First-principles data

MoPtNi₄ [F4̄3m], Co incorporated on the Ni sublattice (Co_Ni), sublattice concentration 1/16
functional: DFT (LDA)
remark: doubtful: it includes the strain energy of another functional's geometry
substitution energy: 0.04 eV

Rb₂CrH₅ [P4/mmm], Cd incorporated on the Cr sublattice (Cd_Cr), sublattice concentration 1/4
functional: vdW-DF2
remark: not the ground state
substitution energy: 1.82 eV